Calculations on H abstraction from CH3OH* forming CH3O* and H* on Ir(111) functionalized with 3.1 acac per nm² (1.61 nm² cell, acac: acetylacetonate) with harmonic transition-state theory on RPBE//rev-vdW-DF2 (remark: the layer has a lower arrangement that the search missed; the layer rearranges into a higher form than its reference, and a lower one may exist; the search may have missed a lower arrangement of the layer) yield a log10 k_f(200 °C) in s⁻¹ of -1.5, a log10 k_f(300 °C) in s⁻¹ of 0.7, a log10 k_f(400 °C) in s⁻¹ of 2.3 and a log10(reaction probability per collision from the gas) at 300 °C, site blocking by the layer ignored of -16.1. Calculations on the reaction MoCp(CO)2(NO)* → Mo(cyclo[CCHCHCHCH])(CO)2(NO)* + H* on Mo(321) precovered with 1.8 (Cp) per nm² (in-plane cell area 1.67 nm²) with harmonic transition-state theory on RPBE//rev-vdW-DF2 (remark: an adsorbed state may be short-lived; may be too fast, as any rise to the separated fragments isn't counted) yield a log10 k_f(200 °C) in s⁻¹ of 2.6, a log10 k_f(300 °C) in s⁻¹ of 4.4 and a log10 k_f(400 °C) in s⁻¹ of 5.7. Calculations on the N2O* → NO* + N* step on rhodium(111) carrying 2.5 preadsorbed N,N'-dimethylacetamidinate (Me-amd) ligands per nm² (1.57 nm² cell, Me-amd: N,N'-dimethylacetamidinate) with harmonic transition-state theory on rev-vdW-DF2 (remark: this method missed its lab check on clean surfaces' barriers) yield a log10 k_f(200 °C) in s⁻¹ of 10.3, a log10 k_f(300 °C) in s⁻¹ of 10.7, a log10 k_f(400 °C) in s⁻¹ of 11.0, a 300 °C reverse rate constant per site at unit coverages, log10(k/s⁻¹) of -5.1 and a log10(reaction probability per collision from the gas) at 300 °C, site blocking by the layer ignored of 0.0. With harmonic transition-state theory on optB88-vdW//rev-vdW-DF2, we obtain for the reaction AlI3* → AlI2* + I* on Al/Ni-terminated NiAl(110) precovered with 8.5 CO per nm² (0.94 nm² cell) (remark: the same calculation in rev-vdW-DF2 missed its lab check on clean surfaces' barriers; may be too fast, as any rise to the separated fragments isn't counted) a log10 k_f(200 °C) in s⁻¹ of 4.4, a log10 k_f(300 °C) in s⁻¹ of 5.7 and a log10 k_f(400 °C) in s⁻¹ of 6.5. Calculations on the reaction Ru(cyclo[CCHCHCHCHCH])(chd)* → Ru(chd)* + cyclo[CCHCHCHCHCH]* on Ru(10-15) (chd: 1,3-cyclohexadiene) with harmonic transition-state theory on RPBE//rev-vdW-DF2 (remark: an adsorbate's ring lies on the surface, and has nearly left its metal) yield a log10 k_f(200 °C) in s⁻¹ of 1.2, a log10 k_f(300 °C) in s⁻¹ of 3.3 and a log10 k_f(400 °C) in s⁻¹ of 4.7. With harmonic transition-state theory on rev-vdW-DF2, we obtain for the reaction Hacac* → acac* + H* on Co/Si-terminated CoSi2(110) (Hacac: acetylacetone (enol), acac: acetylacetonate) (remark: this method missed its lab check on barriers) a log10 k_f(200 °C) in s⁻¹ of 8.7, a log10 k_f(300 °C) in s⁻¹ of 9.6, a log10 k_f(400 °C) in s⁻¹ of 10.2, a 300 °C reverse rate constant per site at unit coverages, log10(k/s⁻¹) of 4.9 and a log10 of the reactive uptake coefficient per gas-surface collision at T = 300 °C of 0.0.